formula	symmetry	functional	remark	calculated band gap [eV]
Dy2LaCs3Se6	#12	HSE	4f levels left out	2.7
V3ZrS6	#182	HSE	-	1.0
MnAgNaCl6	#5	HSE	-	1.6
Tl4Cs9O3	#197	HSE	-	0.0
(P3N5H5Cl4)(P2O2NCl4)	P-1	r2SCAN+rVV10	-	4.5
TiCu2SrS4	#23	r²SCAN	-	0.5
SnSc2LiO	#123	r²SCAN	-	0.0
Mg2Ir2Si3	C2/m	r²SCAN	-	0.0
InNiAg2F7	#74	HSE	-	3.3
WCdRa2O6	#225	HSE	-	4.6
RbCs2PO4	#44	r²SCAN	-	3.8
Sc7CuCl12	#148	r²SCAN	-	0.0